Mn$_4$MgBa$_2$KAs$_5$ (P4mm, tetragonal) by DFT-HSE06 -> theoretical VBM–CBM gap 1.05 eV
Mg3ZnO4 (Pm-3m) by G0W0 with the Bethe-Salpeter equation (from r2SCAN) (remark: estimated for the indirect exciton, with the direct one at 6.06 eV) -> theoretical E$_g$^opt (G0W0+BSE) 4.79 eV
Na2FeO4 (Cmcm), (110) surface by r2SCAN+U+rVV10 -> specific surface energy 0.46 J m-2
AlSiCN (P3m1, trigonal) by DFT-r2SCAN -> decomposition energy ΔE$_d$ (compound minus competing phases) 30 meV per atom
Al$_7$GdAg$_{23}$KF$_{48}$ (P1, triclinic) by DFT-HSE06 -> theoretical VBM–CBM gap 3.28 eV
K$_{28}$H$_{26}$O (R3m, rhombohedral), neutral K vacancy (V$_\text{K}$) by r2SCAN+rVV10 (remark: unsure) -> total magnetic moment change ΔM upon vacancy formation 0.00 μB
MoGe$_2$ (P6$_2$22, hexagonal) by DFT-r2SCAN -> density 8.88 g/cm³, decomposition energy ΔE$_d$ (compound minus competing phases) 80 meV per atom, atomisation energy per atom 4.53 eV atom⁻¹, density of states at the Fermi energy 0.08 per eV per atom; vs measured: MoGe2 (β, MoSi2 type, I4/mmm): density = 8.91 g/cm³ (X-ray)
ZnMg$_2$O$_3$ (Immm, orthorhombic) by r2SCAN+rVV10 -> ΔE$_f$ -2.55 eV atom⁻¹